DFT results

Cu₂ZnSnS₃Se (Cc, no. 9) was studied in MACE-MPA-0 (machine-learned potential), where its frequency of the lowest Γ-point optical mode (negative values denote imaginary frequencies) equals 47.30 cm⁻¹.

Within PET-OMat-S (machine-learned potential), Y₂ErZn₆Al₆ (Fmmm, no. 69) is found to have a frequency of the lowest Γ-point optical mode (negative values denote imaginary frequencies) of 56.90 cm⁻¹.

Within DFT-PBEsol, Ru₂Ni (Cmcm, no. 63) is found to have a frequency of the lowest Γ-point optical mode (negative values denote imaginary frequencies) of 135.7 cm⁻¹.

Within MACE-MPA-0+D3(BJ) (machine-learned potential), HfMnIrGe (F-43m) is found to have a frequency of the lowest Γ-point optical mode (negative values denote imaginary frequencies) of 147.1 cm⁻¹.

Within MACE-MPA-0 (machine-learned potential), Ni₃S (C2/m, no. 12) is found to have a frequency of the lowest Γ-point optical mode (negative values denote imaginary frequencies) of 103.1 cm⁻¹.

Within SevenNet-l3i5 (machine-learned potential), Hf₃PO (Cmcm, no. 63) is found to have a frequency of the lowest Γ-point optical mode (negative values denote imaginary frequencies) of 65.73 cm⁻¹.

Cs₂HgF₆ (Fm3̄m, no. 225) was studied in PET-MAD-S 1.6 (machine-learned potential), where its frequency of the lowest Γ-point optical mode (negative values denote imaginary frequencies) equals 66.24 cm⁻¹.

KAlSe₂ (I4̄2d, no. 122) was studied in DFT-PBEsol, where its frequency of the lowest Γ-point optical mode (negative values denote imaginary frequencies) equals 48.80 cm⁻¹.

C2H3P (Cmc21) (at 4.5 GPa) was studied in vdW-DF-C09, where its frequency of the lowest Γ-point optical mode (negative values denote imaginary frequencies) equals 95.69 cm⁻¹.

Ti2VReS8 (Imm2) was studied in rVV10, where its frequency of the lowest Γ-point optical mode (negative values denote imaginary frequencies) equals 26.31 cm⁻¹.

LaGa₂ (P6/mmm, no. 191) (under uniaxial strain of +2% in the [11̄00] direction) was studied in DFT-PBEsol, where its frequency of the lowest Γ-point optical mode (negative values denote imaginary frequencies) equals 54.10 cm⁻¹.

Within PET-OMat-S (machine-learned potential), Pt6InSb (P4/mmm) is found to have a frequency of the lowest Γ-point optical mode (negative values denote imaginary frequencies) of 58.85 cm⁻¹.